Calculated properties

crystal	symmetry	system	theory	result
Fe6PtNi	P4/mmm	+2% biaxial strain in the (001) plane, other dimensions held	GGA-PBEsol	mean distance to the closest neighbouring atom 2.501 Å; minimum first-shell distance around Fe 2.478 Å; maximum first-shell Fe–neighbour separation r_max 3.107 Å
A15 Mo3Ga	Pm-3n	+2.4% biaxial strain in the (110) plane, other dimensions held	GGA-PBEsol	mean distance to the closest neighbouring atom 2.561 Å; minimum first-shell distance around Ga 2.760 Å; maximum first-shell Ga–neighbour separation r_max 2.806 Å
LuNi2B2C	I4/mmm	+1% biaxial strain in the (110) plane, other dimensions held	GGA-PBE	mean distance to the closest neighbouring atom 1.859 Å; minimum first-shell distance around C 1.499 Å; maximum first-shell C–neighbour separation r_max 1.499 Å
ZnMgSi2N4	No. 4	biaxially strained by +1.5% in the (001) plane, cell otherwise fixed	GGA-PBEsol	mean distance to the closest neighbouring atom 1.835 Å; minimum first-shell distance around Zn 2.057 Å; maximum first-shell Zn–neighbour separation r_max 2.090 Å
cadmium selenogallate (CdGa2Se4)	No. 227	at the lattice parameters of CdAl2Se4	GGA-PBE	mean distance to the closest neighbouring atom 2.609 Å; average distance from the Ga site to its 6 nearest neighbors 2.608 Å
PdNd2O4	No. 139	at the lattice parameters of Nd2CuO4	GGA-PBEsol	mean distance to the closest neighbouring atom 2.141 Å; average distance from the Pd site to its 4 nearest neighbors 1.947 Å
trisodium antimonide (Na3Sb)	No. 194	at the lattice parameters of Na3As	GGA-PBEsol	mean distance to the closest neighbouring atom 2.945 Å; average distance from the Sb site to its 11 nearest neighbors 3.123 Å
RuNi2Cu2	C2/m	+3% biaxial strain in the (100) plane, other dimensions held	GGA-PBEsol	mean distance to the closest neighbouring atom 2.515 Å; minimum first-shell distance around Ni 2.522 Å; maximum first-shell Ni–neighbour separation r_max 2.725 Å